First-principles data

At the PBEsol level, cadmium at the silver position in Ag2 Ca4 Ga1 Zn1 (space group R3̄m) (on 1 of 8 sublattice sites) shows a substitution energy of -0.20 eV.
At the r2SCAN level, iridium at the tin position in MnSn₂ (manganese distannide) (space group I4/mcm) (on 1 of 16 sublattice sites) shows a density of states within about 0.4 eV of the Fermi level of 0.593 states/eV per atom, a spin polarisation near the Fermi level of -25.90 %, a net spin moment of the cell of 28.22 μB and a largest spin moment on one atom of 3.753 μB.
At the PBEsol level, gallium at the zinc position in As1 Ba2 F2 Sb1 Zn2 (space group P4mm) (on 1 of 8 sublattice sites) (remark: doubtful) shows a substitution energy of 0.20 eV.
According to PBEsol, the neutral magnesium vacancy in MgCu4Sn-type MgLaNi₄ (24-atom simulation cell, with respect to the elemental phases) has a formation energy of 0.78 eV.
At the PBEsol level, a neutral Ti vacancy in TiPdZn2 (space group F-43m) (32-atom cell, from the pure elements) shows a formation energy of 1.04 eV.
According to r2SCAN, a cobalt substitutional in Si (silicon) (on 1 of 32 sublattice sites) has a calculated gap between filled and empty levels of 0.000 eV.
According to SevenNet-0 (machine-learned potential), zirconium at the niobium position in Nb1 O4 Sr2 (space group I4/mmm) (on 1 of 5 sublattice sites) has a substitution energy of -1.98 eV.
According to GW (G0W0@r²SCAN), neutral interstitial argon in Cr1 F6 Hg1 (space group R3̄) (32-atom simulation cell) (remark: doubtful) has a calculated widest gap near the Fermi level of 2.623 eV.
According to r2SCAN, Ag2 Ba2 Ca3 (001) (space group C2/m) (film 8.8 angstroms in thickness) has a density of states within about 0.2 eV of the Fermi level of 0.844 states/eV per atom.
According to SevenNet-0 (machine-learned potential), Cs2 F6 Hg1 (space group Fm3̄m) has a shear modulus (Hill average) of 5.55 GPa, a Young's modulus (Hill average) of 14.31 GPa, an elastic constant C11 of 18.40 GPa, an elastic constant C12 of 7.75 GPa, an elastic constant C44 of 5.71 GPa and a Poisson's ratio (Hill average) of 0.289.
At the LDA level, Ag1 As4 Cu3 La2 (space group C222) shows a density of states within about 0.4 eV of the Fermi level of 0.217 states/eV per atom.
At the PBEsol level, the neutral lead vacancy (next to 7 F) in Cl2 F12 Pb7 (space group P6̄) (42-atom simulation cell) (remark: doubtful) shows a calculated widest gap near the Fermi level of 2.913 eV.